Computed values

When a surface Si atom (bonded to 4 Ni and Si, and to N of the adsorbate; 0.2 Å above the adsorbate-free surface's top heavy atom) beside reacted SiMe3(NHSiMe3) (split into C3H9Si (on Si) and C3H10NSi (on Si)) on bare (010) surface of NiSi (space group Pnma, b < a and b < c) (surface concentration Γ = 0.44 nm⁻²) is calculated with r2SCAN+rVV10 (remark: the thin slab distorts; the surface is metastable, as it has a lower form; other products may be lower), the length of the shortest silicon–nickel bond is 2.27 Å, the Si-Ni bond length (max) is 2.48 Å, the bonded Si–Si distance is 2.50 Å and the Si–N bond length to the adsorbate is 1.72 Å.